Calculated properties

## CH3C(C)C adsorbed on the Rh (111) facet
rev-vdW-DF2 results
shortest bond from adsorbate C to surface Rh: 1.95 Å
longest C-C bond length within the adsorbate: 1.50 Å
C-H bond length within the adsorbate: 1.10 Å